DFT results

Compound  System  Theory  Remark  Energy of reaction with all species adsorbed separately [eV]
the reaction NH2NH* → NH2N* + H* on Ru(10-11)  -  RPBE//rev-vdW-DF2  not checked against measurements  -0.08
HCl(ads) → Cl(ads) + H(ads) on Mo(110) at 8.0 nm⁻² N precoverage  simulation cell of 1.12 nm² in the surface plane  rev-vdW-DF2  not checked against measurements; an adsorbed state may be short-lived  -1.14